{"compound": "C17H13NO5", "space_group": "P-1, no. 2", "method": "r²SCAN+rVV10", "CBM effective mass [mₑ]": 19.00}
{"compound": "BiMg2GaO6", "space_group": "R3, no. 146", "method": "DFT-r2SCAN", "CBM effective mass [mₑ]": 0.39}
{"compound": "LiCrP2S6", "space_group": "C2/c", "method": "r²SCAN+rVV10", "CBM effective mass [mₑ]": 5.00}
{"compound": "Tl2Cu2TeO6", "space_group": "C2/m, no. 12", "method": "DFT-r2SCAN", "CBM effective mass [mₑ]": 6.50}
{"compound": "iron(III) tantalate", "space_group": "Pnc2, no. 30", "method": "r²SCAN+U", "CBM effective mass [mₑ]": 11.00}
{"compound": "(H3O)2SiF6·2H2O", "space_group": "P21/c", "method": "r²SCAN+rVV10", "CBM effective mass [mₑ]": 0.56}
{"compound": "Tl3PrDy2Te6", "space_group": "C2/m", "method": "r²SCAN+rVV10", "CBM effective mass [mₑ]": 0.60}
{"compound": "LiGa2NbO6", "space_group": "C2/c, no. 15", "method": "DFT-r2SCAN", "CBM effective mass [mₑ]": 1.80}
{"compound": "Fr2AgScF6", "space_group": "Fm-3m, no. 225", "method": "DFT-r2SCAN", "CBM effective mass [mₑ]": 0.54}
{"compound": "Rb2Be(SO4)2·2H2O", "space_group": "P21/c, no. 14", "method": "DFT-r2SCAN", "CBM effective mass [mₑ]": 0.56}
{"compound": "Sr2TmMoO6", "space_group": "C2/m, no. 12", "method": "r²SCAN+U", "CBM effective mass [mₑ]": 1.10}
{"compound": "Ra2SrIrO6", "space_group": "Fm-3m, no. 225", "method": "DFT-r2SCAN", "CBM effective mass [mₑ]": 1.10}
{"compound": "LiBaZr2F11", "space_group": "I4/m, no. 87", "method": "DFT-r2SCAN", "CBM effective mass [mₑ]": 47.00}
{"compound": "Mg2Hg2OF6", "space_group": "Fd-3m, no. 227", "method": "DFT-r2SCAN", "CBM effective mass [mₑ]": 0.42}
{"compound": "Ge7Si9", "space_group": "P1, no. 1", "method": "DFT-r2SCAN", "CBM effective mass [mₑ]": 0.28}
{"compound": "SbP3Se9", "space_group": "Cc, no. 9", "method": "r²SCAN+rVV10", "CBM effective mass [mₑ]": 1.30}